## Ta$_3$Ge$_5$Si [C2, monoclinic], neutral V$_{Ta}$ (next to 9 Ge and 1 Si), simulation box of 27 atoms
GGA-PBE results
mean radial displacement of the defect's first coordination shell (positive outward): -0.059 angstrom
displacement d$_{max}$ of the most displaced host atom: 0.195 angstrom

## MgZnSiO$_4$ [Imma, orthorhombic], neutral V$_{Zn}$, simulation box of 28 atoms
r²SCAN results
mean radial displacement of the defect's first coordination shell (positive outward): 0.089 angstrom
displacement d$_{max}$ of the most displaced host atom: 0.137 angstrom

## CuPt-ordered In$_2$AsSb, neutral As$_{In}$ (next to 1 As and 3 Sb), simulation box of 28 atoms
GGA-PBEsol results
mean radial displacement of the defect's first coordination shell (positive outward): -0.044 angstrom
displacement d$_{max}$ of the most displaced host atom: 0.083 angstrom

## Mg$_3$CdZn$_2$O$_6$ [P3m1, trigonal], neutral V$_{O}$ (site 6 of 6), simulation box of 36 atoms
GGA-PBE results
mean radial displacement of the defect's first coordination shell (positive outward): -0.112 angstrom
displacement d$_{max}$ of the most displaced host atom: 0.162 angstrom

## Ru5Ir [R32], neutral Ru vacancy (next to 3 Ir and 9 Ru), 24-atom cell
r²SCAN results
mean radial displacement of the defect's first coordination shell (positive outward): -0.024 angstrom
displacement d$_{max}$ of the most displaced host atom: 0.048 angstrom

## WSiC$_2$ [P3m1, trigonal], neutral V$_{C}$ (next to 4 W), simulation box of 32 atoms
r²SCAN results
mean radial displacement of the defect's first coordination shell (positive outward): -0.285 angstrom
displacement d$_{max}$ of the most displaced host atom: 0.314 angstrom

## In2SeS [P3m1], neutral S-on-Se antisite (site 2 of 2), 32-atom cell
PBE+D3(BJ) results
mean radial displacement of the defect's first coordination shell (positive outward): -0.030 angstrom
displacement d$_{max}$ of the most displaced host atom: 0.031 angstrom

## Mg$_2$GaAl$_3$O$_8$ [P1, triclinic], neutral V$_{Mg}$ (site 2 of 2), simulation box of 28 atoms
r²SCAN results
mean radial displacement of the defect's first coordination shell (positive outward): 0.150 angstrom
displacement d$_{max}$ of the most displaced host atom: 0.188 angstrom

## GaAl$_2$B$_3$N$_6$ [Cm, monoclinic], neutral V$_{B}$ (site 3 of 3), simulation box of 36 atoms
GGA-PBEsol results
mean radial displacement of the defect's first coordination shell (positive outward): 0.427 angstrom
displacement d$_{max}$ of the most displaced host atom: 0.657 angstrom

## wurtzite CdS [P63mc], neutral S vacancy, 36-atom cell
GGA-PBEsol results
mean radial displacement of the defect's first coordination shell (positive outward): -0.402 angstrom
displacement d$_{max}$ of the most displaced host atom: 0.658 angstrom

## Hg$_4$ZnTe$_5$ [Cm, monoclinic], neutral V$_{Hg}$ (site 3 of 4), simulation box of 30 atoms
GGA-PBEsol results
mean radial displacement of the defect's first coordination shell (positive outward): -0.312 angstrom
displacement d$_{max}$ of the most displaced host atom: 0.323 angstrom

## VMoN$_2$ [P6$_3$/mmc, hexagonal], neutral Vac$_{Mo}$, simulation box of 32 atoms
GGA-PBE results
mean radial displacement of the defect's first coordination shell (positive outward): 0.007 angstrom
displacement d$_{max}$ of the most displaced host atom: 0.081 angstrom

## Sc$_2$ZnGeO$_6$ [R3, rhombohedral], neutral V$_{Sc}$ (site 2 of 2), simulation box of 40 atoms
GGA-PBE results
mean radial displacement of the defect's first coordination shell (positive outward): 0.130 angstrom
displacement d$_{max}$ of the most displaced host atom: 1.515 angstrom

## TiGeSi2O8 [Immm], neutral Ti-on-Si antisite, 36-atom cell
r²SCAN results
mean radial displacement of the defect's first coordination shell (positive outward): 0.121 angstrom
displacement d$_{max}$ of the most displaced host atom: 0.156 angstrom

## Ge2InSbTe5 [P3m1], neutral Sb vacancy, 36-atom cell
r²SCAN+rVV10 results
mean radial displacement of the defect's first coordination shell (positive outward): -0.058 angstrom
displacement d$_{max}$ of the most displaced host atom: 0.391 angstrom

## HfZrSi$_2$O$_8$ [I$\bar{4}$m2, tetragonal], neutral V$_{Si}$ (site 1 of 2), simulation box of 36 atoms
GGA-PBE results
mean radial displacement of the defect's first coordination shell (positive outward): 0.073 angstrom
displacement d$_{max}$ of the most displaced host atom: 0.111 angstrom

## corundum-type In2O3 [R-3c], neutral O vacancy, 30-atom cell
GGA-PBE results
mean radial displacement of the defect's first coordination shell (positive outward): -0.061 angstrom
displacement d$_{max}$ of the most displaced host atom: 0.225 angstrom

## In2AlP3 [P3m1], neutral In vacancy (site 2 of 2), 24-atom cell
GGA-PBEsol results
mean radial displacement of the defect's first coordination shell (positive outward): -0.297 angstrom
displacement d$_{max}$ of the most displaced host atom: 0.309 angstrom

## GaAs, neutral V$_{As}$, simulation box of 32 atoms
GGA-PBE results
mean radial displacement of the defect's first coordination shell (positive outward): -0.220 angstrom
displacement d$_{max}$ of the most displaced host atom: 0.220 angstrom

## TiNbRu$_2$ [Fm$\bar{3}$m, cubic], neutral Ru$_{Ti}$, simulation box of 32 atoms
GGA-PBE results
mean radial displacement of the defect's first coordination shell (positive outward): 0.123 angstrom
displacement d$_{max}$ of the most displaced host atom: 0.152 angstrom

## Ba$_2$NaAgCu$_2$O$_4$ [P$\bar{1}$, triclinic], neutral Ag$_{Ba}$, simulation box of 30 atoms
GGA-PBE results
mean radial displacement of the defect's first coordination shell (positive outward): 0.132 angstrom
displacement d$_{max}$ of the most displaced host atom: 0.661 angstrom

## Ti$_5$Nb [P6/mmm, hexagonal], neutral Nb$_{Ti}$ (11-fold site), simulation box of 36 atoms
r²SCAN results
mean radial displacement of the defect's first coordination shell (positive outward): 0.016 angstrom
displacement d$_{max}$ of the most displaced host atom: 0.042 angstrom

## Ga$_2$AlN$_3$ [Cm, monoclinic], neutral Al$_{Ga}$ (site 3 of 4), simulation box of 24 atoms
GGA-PBEsol results
mean radial displacement of the defect's first coordination shell (positive outward): -0.042 angstrom
displacement d$_{max}$ of the most displaced host atom: 0.047 angstrom

## InGa$_2$Al$_3$N$_6$ [Cm, monoclinic], neutral V$_{Ga}$ (site 2 of 2), simulation box of 36 atoms
GGA-PBE results
mean radial displacement of the defect's first coordination shell (positive outward): 0.267 angstrom
displacement d$_{max}$ of the most displaced host atom: 0.312 angstrom

## SnGeSSe [Pm, monoclinic], neutral V$_{S}$ (next to 1 Ge and 2 Sn), simulation box of 32 atoms
r²SCAN+rVV10 results
mean radial displacement of the defect's first coordination shell (positive outward): -0.331 angstrom
displacement d$_{max}$ of the most displaced host atom: 0.371 angstrom

## BaZrO3 [Cmmm], neutral Ba vacancy, under +0.8% of biaxial strain in the (110) plane, 30-atom cell
GGA-PBE results
mean radial displacement of the defect's first coordination shell (positive outward): 0.103 angstrom
displacement d$_{max}$ of the most displaced host atom: 0.123 angstrom

## Hg2STe [P63mc], neutral Hg vacancy (next to 1 S and 3 Te), 32-atom cell
r²SCAN results
mean radial displacement of the defect's first coordination shell (positive outward): -0.299 angstrom
displacement d$_{max}$ of the most displaced host atom: 0.337 angstrom

## TiMoAl$_6$ [C2/m, monoclinic], neutral V$_{Al}$ (next to 8 Al, 3 Mo and 1 Ti), simulation box of 24 atoms
r²SCAN results
mean radial displacement of the defect's first coordination shell (positive outward): -0.050 angstrom
displacement d$_{max}$ of the most displaced host atom: 0.206 angstrom

## In$_2$AlN$_3$ [Cm, monoclinic], neutral V$_{N}$ (site 3 of 6), simulation box of 24 atoms
r²SCAN results
mean radial displacement of the defect's first coordination shell (positive outward): 0.050 angstrom
displacement d$_{max}$ of the most displaced host atom: 0.260 angstrom

## HfZrH$_4$ [C2/m, monoclinic], neutral Hf$_{Zr}$, simulation box of 24 atoms
GGA-PBE results
mean radial displacement of the defect's first coordination shell (positive outward): -0.026 angstrom
displacement d$_{max}$ of the most displaced host atom: 0.027 angstrom

## Li$_2$TaNbO$_6$ [R3, rhombohedral], neutral V$_{O}$ (site 2 of 2), simulation box of 40 atoms
GGA-PBE results
mean radial displacement of the defect's first coordination shell (positive outward): 0.057 angstrom
displacement d$_{max}$ of the most displaced host atom: 0.141 angstrom

## VNiSi [F$\bar{4}$3m, cubic], neutral Vac$_{Ni}$, simulation box of 24 atoms
GGA-PBE results
mean radial displacement of the defect's first coordination shell (positive outward): -0.242 angstrom
displacement d$_{max}$ of the most displaced host atom: 0.616 angstrom